First-principles data

PBEsol on r²SCAN geometries predicts that an added Cr atom in hafnium diboride in No. 191 (on a B site, having kicked out the B atom) has a magnetic moment on the Cr atom of 0.95 μB.
PBEsol on r²SCAN geometries gives substitutional Cr on the Mo site in molybdenum mononitride in No. 62 a magnetic moment on the Cr atom of 0.69 μB.
DFT-r2SCAN predicts that interstitial Cr diffusion in titanium in No. 194 has a Cr magnetic moment in the lowest-energy configuration of 0 μB, a relaxation volume in the lowest-energy state of 13.6 Å^3 and a closest Cr-Ti contact in the lowest-energy structure of 1.93 angstrom.
optB86b-vdW on r²SCAN geometries predicts that Cr on Os's site in Os in P63/mmc has a magnetic moment on the Cr atom of 0 μB.
PBEsol on r²SCAN geometries gives vacancy-mediated Cr diffusion in pentatitanium trisilicide in No. 193 (occupying the Ti lattice site, associated with a missing Ti atom) a magnetic moment of Cr at the transition state of 2.32 μB.